We ran DD-RSH-CAM on N on the Al site in gallium aluminum nitride Ga3AlN4 (No. 6) and found that its ε(2-/-) − Ev is 4.11 eV and its Ec − ε(2-/-) is 0.14 eV.
When the Sr vacancy in strontium phosphide SrP2 (No. 14) (at (0, 0, 0) on Wyckoff site 2a, growth optimized to form this defect) is calculated with r2SCAN with HSE06 band edges (remark: further charges may be stable), the formation energy with the Fermi level at midgap is 1.24 eV.